Calculated properties

[PBEsol ΔSCF on r2SCAN+rVV10 geometries] Ru(0001) (clean surface), N atom (in C2H5N; bonded to 2 C, and to 2 Ru of the surface) of the adsorbed product of the step NMe2* → MeN=CH2* + H* (earlier: NMe2 is adsorbed alone), surface coverage 0.99 nm⁻² (remark: not checked against measurements; the product may have lower forms): core-level N 1s binding-energy shift (relative to N bonded to H and 2 C in gaseous HNMe2, after adding the adsorbate-free surface's work function) = -1.42 eV
[PBEsol ΔSCF on r2SCAN geometries] alpha-alumina, (N_O–N_O) defect complex, charge 0, atom: N with 1 N at 1.72 Å and 3 Al at 1.82 to 1.96 Å, part of the defect (remark: such values missed their lab check): N 1s binding energy minus that of nitrogen substituting for oxygen in charge state -1 = 2.65 eV
[HSE06 ΔSCF] Si3N4 on the polar faces of Al0.25Ga0.75N, N atom (bonded to 2 Si at 1.72 Å and 1 Ga at 1.89 Å; 4.9 Å from the defect's centre; 1.1 Å into the amorphous Si3N4 from the interface at the metal face (0001) of Al0.25Ga0.75N) at interstitial H (charge -1; 4.9 Å into the amorphous Si3N4 from the interface at the metal face (0001) of Al0.25Ga0.75N) in a stack (remark: atoms' shifts narrowly missed their lab check; one small model of the interface; includes this model's interface dipole): N 1s core-level shift relative to the mean binding energy inside defect-free Al0.25Ga0.75N = -0.81 eV
[r2SCAN ΔSCF on r2SCAN+rVV10 geometries] SiO2(101) (α-cristobalite, single SiOH: 4.9 nm⁻²), N atom (in C9H17N2O3Zr; bonded to 2 C and Zr; accepting an H bond from O; one of 2 alike) of the adsorbed product of the step O-Zr(C5H5)(NMe2)2* + O3 → O-Zr(C5H5)(NMe2)(NMeCH2-OOOH)* (earlier: ZrCp(NMe2)3 binds at O-H and loses NMe2 as HNMe2), surface coverage 0.61 nm⁻² (remark: not checked against measurements; the product may have lower forms): N 1s binding energy shift with respect to N bound to 2 C and one Zr in gas-phase CpZr(NMe2)3 = 0.78 eV, initial-state part of the N 1s shift (relative to N bonded to 2 C and Zr in gaseous ZrCp(NMe2)3) = 1.27 eV, final-state (screening) part of the N 1s shift (relative to N bonded to 2 C and Zr in gaseous ZrCp(NMe2)3) = -0.49 eV
[PBEsol ΔSCF on HSE06 geometries] SiO2/Si3N4 interface model 2, N atom (bonded to 3 Si at 1.69 to 1.97 Å; 2.0 Å from the defect's centre; 0.6 Å into the amorphous Si3N4 from the interface) at a Si dangling bond (backed by three N) (charge -1; 2.5 Å into the amorphous Si3N4 from the interface) in a stack (remark: atoms' shifts narrowly missed their lab check; one small model of the interface): N 1s core-level shift with respect to the mean binding energy in the interior of a-Si3N4 without the defect = -1.11 eV, ΔE_init(N 1s) relative to the mean binding energy inside defect-free a-Si3N4 = -1.05 eV, final-state relaxation component of the nitrogen 1s photoemission shift from the average line inside the amorphous Si3N4 before the defect is introduced = -0.06 eV
[PBEsol ΔSCF on r2SCAN geometries] beta-Si3N4 (P63/m), Cd on Si's site, charge -2, atom: N with 2 Si at 1.63 to 1.64 Å and 1 Cd at 2.07 Å, 2.1 Å from the defect (remark: such values missed their lab check): N 1s BE shift referenced to the same crystallographic site in the pristine host = -2.49 eV, N 1s core-level shift with respect to the site-averaged pristine bulk value = -2.39 eV
[HSE06 ΔSCF] fully strained Al0.5Ga0.5N on (0001) GaN, N atom (bonded to 2 Al at 1.91 Å and 2 Ga at 1.97 Å; 1.0 Å into the Al0.5Ga0.5N from the interface at the Ga face (0001) of GaN) in a stack (remark: atoms' shifts narrowly missed their lab check; one small model of the interface; the alloy is an ordered stand-in; includes this model's interface dipole): N 1s core-level shift with respect to the mean binding energy in the GaN interior = 0.04 eV
[PBEsol ΔSCF on r2SCAN geometries] Si (silicon), (H_i–N_i) defect complex, charge 0, atom: N with 1 H at 1.02 Å and 2 Si at 1.70 to 1.71 Å, part of the defect (remark: such values missed their lab check; one k-point can split like atoms by about 0.3 eV; r2SCAN's shift here is over 25% off that measured for like bonds): N 1s binding energy minus that of nitrogen substituting for silicon in charge state -1 = -0.01 eV
[PBEsol ΔSCF on r2SCAN+rVV10 geometries] aminated (001) surface of monoclinic HfO2 with 3.8 bridging NH2 and 3.8 bridging OH groups per nm², N atom (in C6H18HfN3; bonded to 2 C and Hf, and to Hf of the surface) of the adsorbed product of the step N-H* + Hf(NMe2)4 → N-Hf(NMe2)3* + HNMe2, surface coverage 0.95 nm⁻² (remark: not checked against measurements; the surface is metastable, as it has a lower form; the product may have lower forms): N 1s CLS vs. the N site with one Hf and 2 C as bonded neighbours in gas-phase TDMAHf = -0.78 eV
[r2SCAN ΔSCF on r2SCAN+rVV10 geometries] hydroxylated anatase TiO2(001) slab with 4.7 terminally bound OH per nm² of surface, N atom (in C8H25HfN4; bonded to H, 2 C and Hf) of reacted Hf(NMe2)4 (turned into C8H25HfN4 (with H from the slab, on O and Ti)), surface coverage 0.78 nm⁻² (remark: not checked against measurements; the real surface's full reconstruction is left out; other products may be lower): N 1s CLS vs. the N site with one Hf and 2 C as bonded neighbours in gas-phase TDMAHf = 2.15 eV, initial-state component of the N 1s XPS chemical shift with respect to N bonded to 2 C and Hf in gaseous tetrakis(dimethylamido)hafnium = 2.62 eV, final-state (FS) term of the N 1s CLS vs. N coordinated by 2 C and Hf in a free TDMAH molecule = -0.47 eV
[HSE06 ΔSCF on r2SCAN geometries] GaN (gallium nitride), (Sn_Ga–N_i) defect complex, charge 0, atom: N with 1 N at 1.57 Å, 2 Ga at 1.83 to 2.00 Å and 1 Sn at 2.08 Å, part of the defect (remark: such values missed their lab check): N 1s core-level shift (CLS) referenced to the ideal bulk crystal = -0.35 eV
[PBEsol ΔSCF on r2SCAN+rVV10 geometries] bare Cu(111), N atom (bonded to C) of intact adsorbed CN, coverage 1.14 per nm² (remark: not checked against measurements): nitrogen 1s core-electron binding energy shift (ΔCEBE) from N bonded to 3 H in gaseous NH3, after addition of the work function of the surface without adsorbate = -4.05 eV